A W atom (in Cl5W; bonded to 5 Cl, and to O of the surface) of reacted WCl6 (split into Cl5W (on Ir and O) and Cl (on Ir)) on Ir(111) slab with a p(2×2) array of O adatoms in threefold fcc positions (¼ monolayer) (surface coverage 0.98 nm⁻²) was studied in RPBE ΔSCF on r2SCAN+rVV10 geometries (remark: not checked against measurements; other products may be lower; less sure for a transition metal in a compound), where its ΔBE(W 4f7/2) vs. W bonded to 6 Cl in gas-phase WCl₆, after adding the work function Φ of the adsorbate-free surface equals -4.06 eV.